tetragonal BiInSbO6 in No. 102 by r2SCAN -> mean Bader basin volume V_Bader of Bi 15.1 Å³, mean Bader basin volume V_Bader of In 11.8 Å³, mean Bader basin volume V_Bader of Sb 9.3 Å³, mean Bader basin volume V_Bader of O 13.8 Å³
Ti3Ni12Sb in P4/mmm by r2SCAN -> mean Bader basin volume V_Bader of Ti 8.9 Å³, mean Bader basin volume V_Bader of Ni 12.0 Å³, mean Bader basin volume V_Bader of Sb 16.1 Å³
FePt4Ag in P4/mmm by r2SCAN -> mean Bader basin volume V_Bader of Fe 9.7 Å³, mean Bader basin volume V_Bader of Pt 16.6 Å³, mean Bader basin volume V_Bader of Ag 14.5 Å³
tetragonal TaV4Sb4 in No. 87 by r2SCAN -> mean Bader basin volume V_Bader of Ta 17.6 Å³, mean Bader basin volume V_Bader of V 12.2 Å³, mean Bader basin volume V_Bader of Sb 28.2 Å³
monoclinic C2H8Cl5Hg2N in No. 14 by r2SCAN+rVV10 -> mean Bader basin volume V_Bader of N 10.4 Å³, mean Bader basin volume V_Bader of H 5.5 Å³, mean Bader basin volume V_Bader of Hg 21.3 Å³, mean Bader basin volume V_Bader of C 9.9 Å³, mean Bader basin volume V_Bader of Cl 30.9 Å³
Mn3Rh4Si in I4/mmm by r2SCAN -> mean Bader basin volume V_Bader of Mn 10.1 Å³, mean Bader basin volume V_Bader of Rh 16.7 Å³, mean Bader basin volume V_Bader of Si 11.2 Å³
monoclinic Ba2SbO2SI in No. 11 by r2SCAN+rVV10 -> mean Bader basin volume V_Bader of Ba 26.4 Å³, mean Bader basin volume V_Bader of Sb 22.4 Å³, mean Bader basin volume V_Bader of O 16.2 Å³, mean Bader basin volume V_Bader of S 32.3 Å³, mean Bader basin volume V_Bader of I 47.5 Å³
monoclinic Cu2Au3 in No. 12 by r2SCAN -> mean Bader basin volume V_Bader of Cu 11.3 Å³, mean Bader basin volume V_Bader of Au 17.9 Å³